DFT-HSE06 predicts that an added F atom (bonded to 2 Al at 1.80 to 1.97 Å with an angle of 103°; 5.1 Å into the amorphous Al2O3 from the interface) at an O vacancy with added F (charge +1; 5.1 Å into the amorphous Al2O3 from the interface) in a stack of all-amorphous Al2O3-on-In3GaZn2O8 stack (remark: one small model of the interface) has a F IAO charge (ground state) of -0.47 e.